Computed values

With RPBE on rescaled r²SCAN geometries, we obtain for fluorine diffusing interstitially in TaC in Fm-3m, No. 225 (resting state: F_C + kicked-out C) (remark: not checked against measurements) a migration barrier for diffusion in three dimensions (without zero-point energy) of 1.22 eV and a migration barrier for diffusion in three dimensions (with zero-point energy from r2SCAN) of 1.23 eV.

With DFT (r2SCAN), we obtain for oxygen diffusing interstitially in ScAl in Pm-3m, No. 221 (remark: not checked against measurements) a migration barrier for diffusion in three dimensions (without zero-point energy) of 2.31 eV and a migration barrier for diffusion in three dimensions (with zero-point energy) of 2.30 eV.

Calculations on hydrogen diffusing interstitially in Pd in Fm-3m, No. 225 with DFT (r2SCAN) (remark: this method missed its lab check on activation energies; run without spin, though r2SCAN would give the crystal moments) yield a migration barrier for diffusion in three dimensions (without zero-point energy) of 0.12 eV and a migration barrier for diffusion in three dimensions (with zero-point energy) of 0.22 eV.

Calculations on fluorine diffusing interstitially in Pd2Si in P-62m, No. 189 with PBEsol on rescaled r²SCAN geometries (remark: not checked against measurements) yield a migration barrier for diffusion in three dimensions (without zero-point energy) of 2.05 eV and a migration barrier for diffusion in three dimensions (with zero-point energy from r2SCAN) of 2.05 eV.

With PBEsol on rescaled r²SCAN geometries, we obtain for carbon diffusing interstitially in W in Im-3m, No. 229 (remark: the same calculation in r2SCAN missed its lab check on diffusivities) a migration barrier for diffusion in three dimensions (without zero-point energy) of 1.53 eV and a migration barrier for diffusion in three dimensions (with zero-point energy from r2SCAN) of 1.48 eV.

Calculations on fluorine diffusing interstitially in Ru2Al3 in I4/mmm, No. 139 with PBEsol on rescaled r²SCAN geometries (remark: not checked against measurements; the barrier differs much at the rougher settings that chose the path) yield a migration barrier for diffusion in three dimensions (without zero-point energy) of 2.12 eV and a migration barrier for diffusion in three dimensions (with zero-point energy from r2SCAN) of 2.13 eV.

With r²SCAN+rVV10 on rescaled r²SCAN geometries, we obtain for boron diffusing interstitially in Ti2AlC in P63/mmc, No. 194 (remark: not checked against measurements) a migration barrier for diffusion in three dimensions (without zero-point energy) of 3.12 eV and a migration barrier for diffusion in three dimensions (with zero-point energy from r2SCAN) of 3.14 eV.

With PBEsol on rescaled r²SCAN geometries, we obtain for fluorine diffusing interstitially in AuAl2 in Fm-3m, No. 225 (remark: not checked against measurements; the barrier differs much at the rougher settings that chose the path; in at least one functional the barrier is too small to resolve) a migration barrier for diffusion in three dimensions (without zero-point energy) of -0.02 eV and a migration barrier for diffusion in three dimensions (with zero-point energy from r2SCAN) of -0.04 eV.